formula	system	functional	remark	product energy referenced to the separated reactants [eV]
chlorine-passivated (2×1) reconstruction of the germanium (001) surface, outside the reaction site	reaction GeCl2(g) → GeCl2* (addition to dangling bonds; the Ge atom bridges the two sites) at the two atoms of one dimer (bare Ge and bare Ge), 2.56 nm² supercell	HSE06-D3(BJ)//r2SCAN+rVV10 with a ωB97M-V cluster correction	not checked against measurements	-0.91